First-principles data

[PBE+D3(BJ)] Bi3SbTe6 [Pm]: length of lattice vector a = 7.548 Å, unit-cell parameter b = 4.356 Å, lattice constant c = 10.37 Å, density = 7.602 g/cm^3, mean NN distance = 3.067 Å